Crystal  Case  Theory  Remark  Lower bound on log10 of the ratio of the uptake rate on Cl-terminated Si to that on SiO2 at 150 °C  Upper limit of log10 selectivity (ratio of uptake rates) for Cl-terminated Si over SiO2 at 350 °C
Si(100)-(2×1), with one Cl on each dimer atom versus amorphous SiO2 with 4.1 OH per nm²  initial uptake of (1-ethyl-1,4-cyclohexadiene)(ethylbenzene)ruthenium with no inhibitor, precursor at 10 Pa  transition-state theory on HSE06-D3(BJ)//r2SCAN+rVV10 (no better than guessing on published processes)  r2SCAN+rVV10 missed its lab check on sticking probabilities; first steps on ideal surfaces, not a film's selectivity; one patch of a glass that a learned potential made; the limits are for a further step that takes 1 s or no time; the reference surface relaxed to a lower form; the slab has a lower form; this approach missed its lab check on selectivity; uptake on Cl-terminated Si may be too low; uptake on SiO2 is rough  -16.9  -3.9